Au5Ga2 [C2/c]; r2SCAN; density 14.72 g cm⁻³; cohesive energy 3.34 eV per atom; density of states at the Fermi energy 0.28 per eV per atom